Computed values

1. barium scandium selenide Ba2ScSe4 [I4/mmm]: SevenNet-l3i5 (machine-learned potential) formation enthalpy -1.73 eV per atom
2. strontium titanium nickel arsenide SrTiNiAs2 [C2]: BEEF-vdW (remark: doubtful: it includes the strain energy of another functional's geometry) formation enthalpy -0.76 eV per atom
3. cadmium tin selenide Cd3SnSe4 [I-42m]: PET-OMat-S (machine-learned potential) formation enthalpy -0.50 eV per atom
4. cobalt platinum nickel silicide CoPtNi2Si5 [Imm2]: SevenNet-l3i5 (machine-learned potential) (remark: doubtful: it relaxed to a cell whose proportions differ from the given one's by over 8%) formation enthalpy -0.41 eV per atom
5. intermetallic LaGaSn [P6/mmm]: r²SCAN (remark: doubtful: it includes the strain energy of another functional's geometry) formation enthalpy -0.61 eV per atom
6. NaRuFeP2 [I-4m2]: WC formation enthalpy -0.57 eV per atom
7. RuCo2NiSi2 [P3m1]: GAM formation enthalpy -0.73 eV per atom
8. Zr2RhNiCu2In2 [P-4m2]: PET-OMat-S (machine-learned potential) formation enthalpy -0.40 eV per atom
9. Ag3SeO3F3 [R3]: SevenNet-0 (machine-learned potential) formation enthalpy -0.79 eV per atom
10. Mg3Cd3S2Te4 [P3m1]: HSE06 formation enthalpy -0.87 eV per atom
11. TiPbGeO5 [C2/c]: r²SCAN formation enthalpy -2.32 eV per atom
12. BiPbAsSe5 [P-1]: r²SCAN formation enthalpy -0.27 eV per atom